Simulation summary

Task: estimate the HISS result for V_O defect in the interface region of a-SiO2 on a-InGaZnO4, interface model 2 (3.2 Å into the a-InGaZnO4 from interface 1) (remark: one site in one model; a metastable level in HSE06; the glass itself may hold the carrier; a nearby site is lower; a lower state of another sort isn't counted; a lower structure may be missing; the same calculation in HSE06 missed its lab check).
Answer: transition level above valence band of amorphous InGaZnO4 (+2/+1) 2.82 eV

Q: What does hybrid DFT (HSE06) give for an O vacancy with added S near the interface of amorphous Al2O3 on amorphous InGaZnO4 (2.0 Å into the amorphous Al2O3 from interface 1) (remark: one site in one model; one charge is only metastable; this method missed its lab check)?
A: The transition level above valence band of amorphous InGaZnO4 (+2/+1) is 3.10 eV.

Q: What does HISS give for O vacancy with 2 added H atoms near the amorphous HfO2/amorphous InGaZnO4 interface (2.4 Å into the a-InGaZnO4 from interface 1) (remark: one site in one model; one charge is only metastable; the glass itself may hold the carrier; includes a wider rearrangement of the stack; the same calculation in HSE06 missed its lab check)?
A: The transition level above valence band of amorphous InGaZnO4 (+2/+1) is 3.87 eV, the transition level above valence band of amorphous InGaZnO4 (+2/0) is 3.83 eV and the transition level above valence band of amorphous InGaZnO4 (+1/0) is 3.78 eV.